r²SCAN with HSE06 band edges predicts that O vacancy in Sr2BiScO6 in P21/c (site 4e at 0.25 0.71 0.04) (remark: further charges may be stable) has a (2+/1+) defect level above the top of the valence band of 1.92 eV, a (2+/1+) defect level below the bottom of the conduction band of 1.79 eV, a (1+/0) defect level above the top of the valence band of 1.97 eV and a (1+/0) defect level below the bottom of the conduction band of 1.74 eV.